First-principles data

N12 predicts that BiF<sub>6</sub>Rh (R-3) has an average electron effective mass of 1.12 mₑ.
DFT (PBEsol) gives cubic antiperovskite ILi<sub>3</sub>O an average electron effective mass of 0.33 mₑ.
HISS+SOC gives As<sub>2</sub>GaIn<sub>5</sub>Sb<sub>4</sub> (Cm) (remark: doubtful: the gap is so narrow that the bands may be inverted) an average electron effective mass of 0.03 mₑ.
r2SCAN+D3(BJ) predicts that Al<sub>2</sub>SSe<sub>2</sub> (Cm) has an average electron effective mass of 0.55 mₑ.